Relaxed structures from a DFT study of W at the Σ13 (431)[-111] symmetric tilt grain boundary in fcc Cu

They can include metastable forms and reference structures, such as a clean host or a free molecule. Learned potentials proposed many of the starting structures, and made any amorphous part.

A bicrystal and its third vector (Cu203W), relaxed in r2SCAN:
204
Lattice="8.2576 5.2632 -0.0022 -2.0644 10.5264 -0.001 -0.0046 -0.0031 24.4256" pbc="T T T"
Cu -0.003 1.454 0.002
Cu 4.102 2.835 0.001
Cu 1.8 4.196 0.002
Cu 4.056 5.263 -0.001
Cu 2.06 6.716 0.002
Cu -0.03 8.095 0.003
Cu 6.167 8.095 0
Cu 3.864 9.459 0.001
Cu -0.079 10.524 -0.002
Cu 6.117 10.524 -0.001
Cu 4.12 11.982 -0.001
Cu 5.927 14.719 0.002
Cu 0.019 5.762 1.169
Cu 6.215 5.763 1.168
Cu 2.08 11.029 1.166
Cu 2.092 2.027 1.322
Cu 4.155 7.291 1.322
Cu 6.217 12.55 1.323
Cu -0.045 3.346 1.596
Cu 2.019 8.611 1.591
Cu 4.084 13.874 1.593
Cu 4.134 4.706 2.218
Cu 0.003 9.967 2.218
Cu 6.198 9.968 2.217
Cu 0.053 0.902 2.397
Cu 2.116 6.167 2.399
Cu 4.178 11.425 2.393
Cu 0.01 7.6 2.754
Cu 6.204 7.601 2.754
Cu 2.078 12.864 2.756
Cu 2.03 3.76 3.069
Cu 4.096 9.021 3.072
Cu 6.158 14.283 3.067
Cu 0.017 5.15 3.52
Cu 6.212 5.152 3.518
Cu 2.08 10.413 3.519
Cu 2.086 1.341 3.809
Cu 4.148 6.603 3.812
Cu 6.209 11.864 3.811
Cu 0 2.731 4.141
Cu 2.063 7.997 4.14
Cu 4.128 13.257 4.139
Cu 4.114 4.134 4.569
Cu -0.014 9.401 4.569
Cu 6.178 9.399 4.57
Cu 0.015 0.307 4.868
Cu 2.073 5.572 4.869
Cu 4.137 10.833 4.867
Cu 0.008 6.988 5.218
Cu 6.204 6.988 5.217
Cu 2.077 12.248 5.222
Cu 2.051 3.139 5.57
Cu 4.115 8.405 5.577
Cu 6.182 13.666 5.568
Cu -0.008 4.544 5.941
Cu 6.188 4.541 5.934
Cu 2.061 9.809 5.943
Cu 4.127 5.982 6.266
Cu 0.004 11.247 6.267
Cu 6.189 11.243 6.269
Cu 0.008 2.128 6.634
Cu 2.067 7.393 6.633
Cu 4.137 12.648 6.642
Cu 4.112 3.534 6.985
Cu -0.011 8.808 6.986
Cu 6.173 8.804 6.992
Cu 2.047 4.954 7.336
Cu 6.18 15.488 7.334
Cu 4.114 10.225 7.352
Cu 0.003 6.388 7.639
Cu 6.199 6.389 7.632
Cu 2.078 11.651 7.654
Cu 6.191 13.064 8.046
Cu 2.057 2.529 8.063
Cu 4.12 7.799 8.068
Cu -0.028 3.925 8.404
Cu 2.049 9.203 8.407
Cu 4.101 14.452 8.386
Cu 4.106 5.37 8.686
Cu -0.014 10.643 8.697
Cu 6.174 10.641 8.689
Cu 0.026 1.503 9.133
Cu 2.09 6.765 9.117
Cu 4.169 12.033 9.176
Cu 4.099 2.932 9.441
Cu -0.015 8.196 9.429
Cu 6.173 8.188 9.446
Cu 1.998 4.359 9.815
Cu 4.068 9.627 9.844
Cu 6.126 14.888 9.797
Cu -0.004 5.833 10
Cu 6.182 5.822 9.985
Cu 2.07 11.103 10.026
Cu 2.095 1.907 10.612
Cu 4.16 7.158 10.589
Cu 6.229 12.449 10.586
Cu -0.037 3.229 10.885
Cu 2.004 8.462 10.878
Cu 4.071 13.8 10.874
Cu 4.087 4.754 11.044
Cu -0.063 10.01 11.042
Cu 6.173 10.026 11.041
Cu 0.241 1.058 12.204
Cu 2.04 3.799 12.212
Cu 0.067 5.258 12.217
Cu 6.229 5.286 12.216
Cu 2.327 6.316 12.206
Cu 0.002 7.687 12.212
Cu 6.209 7.697 12.208
Cu 4.094 8.997 12.213
Cu 2.069 10.458 12.218
W 4.345 11.58 12.199
Cu 2.061 12.937 12.209
Cu 6.156 14.316 12.212
Cu 4.082 4.75 13.382
Cu -0.069 10.007 13.388
Cu 6.165 10.024 13.383
Cu -0.042 3.225 13.541
Cu 2 8.457 13.55
Cu 4.067 13.792 13.545
Cu 2.088 1.903 13.809
Cu 4.154 7.154 13.833
Cu 6.22 12.445 13.834
Cu -0.014 5.829 14.434
Cu 6.172 5.817 14.445
Cu 2.059 11.098 14.404
Cu 1.99 4.355 14.609
Cu 4.059 9.623 14.581
Cu 6.118 14.883 14.627
Cu 4.092 2.928 14.983
Cu -0.023 8.192 14.998
Cu 6.166 8.184 14.976
Cu 4.161 12.029 15.247
Cu 0.018 1.5 15.295
Cu 2.081 6.761 15.312
Cu 4.096 5.366 15.739
Cu -0.023 10.639 15.726
Cu 6.164 10.636 15.735
Cu -0.037 3.92 16.025
Cu 2.041 9.198 16.023
Cu 4.093 14.447 16.037
Cu 2.049 2.525 16.36
Cu 4.112 7.795 16.355
Cu 6.183 13.059 16.377
Cu -0.005 6.384 16.791
Cu 6.191 6.386 16.795
Cu 2.07 11.647 16.771
Cu 2.038 4.949 17.089
Cu 4.105 10.221 17.072
Cu 6.171 15.483 17.09
Cu 4.104 3.53 17.439
Cu -0.02 8.803 17.444
Cu 6.165 8.8 17.432
Cu 0 2.124 17.795
Cu 2.059 7.388 17.796
Cu 4.129 12.644 17.781
Cu 4.119 5.978 18.159
Cu -0.005 11.242 18.156
Cu 6.18 11.239 18.156
Cu -0.017 4.539 18.488
Cu 6.179 4.536 18.491
Cu 2.052 9.804 18.486
Cu 4.107 8.401 18.847
Cu 2.042 3.134 18.855
Cu 6.173 13.662 18.857
Cu -0.001 6.984 19.212
Cu 6.196 6.984 19.208
Cu 2.068 12.244 19.202
Cu 0.006 0.303 19.561
Cu 2.065 5.567 19.56
Cu 4.128 10.829 19.555
Cu 4.105 4.13 19.855
Cu -0.023 9.397 19.86
Cu 6.169 9.395 19.855
Cu -0.009 2.727 20.288
Cu 2.055 7.992 20.289
Cu 4.119 13.252 20.284
Cu 2.077 1.337 20.616
Cu 4.14 6.599 20.612
Cu 6.2 11.86 20.613
Cu 0.008 5.145 20.909
Cu 6.204 5.148 20.907
Cu 2.072 10.408 20.91
Cu 2.022 3.755 21.356
Cu 4.087 9.017 21.353
Cu 6.15 14.279 21.358
Cu 0.002 7.595 21.675
Cu 6.196 7.596 21.672
Cu 2.069 12.86 21.668
Cu 0.045 0.898 22.032
Cu 2.107 6.163 22.03
Cu 4.17 11.421 22.029
Cu 4.126 4.702 22.205
Cu -0.005 9.963 22.21
Cu 6.19 9.964 22.207
Cu -0.054 3.341 22.834
Cu 2.011 8.607 22.84
Cu 4.075 13.869 22.831
Cu 2.084 2.023 23.104
Cu 4.146 7.286 23.103
Cu 6.208 12.546 23.102
Cu 0.011 5.757 23.26
Cu 6.207 5.758 23.257
Cu 2.072 11.024 23.257
